First-principles data

* C2N3Nb4Ti (R-3m), pressure: 2.5 GPa: DFT (PBE) cell volume per atom 10.7 Å3/atom
* RuCoAl2 intermetallic (Fm-3m), under uniaxial strain of -1.6% in the [111] direction: DFT (PBEsol) cell volume per atom 12.2 Å3/atom
* ordered MgS0.25Se0.25Te0.5 (P-42m), biaxial ε∥ = -0.5%, (001) plane: SCAN cell volume per atom 28.4 Å3/atom
* calcium titanium ruthenium oxide Ca2TiRuO6 (I4/m): SevenNet-l3i5 (machine-learned potential) cell volume per atom 11.6 Å3/atom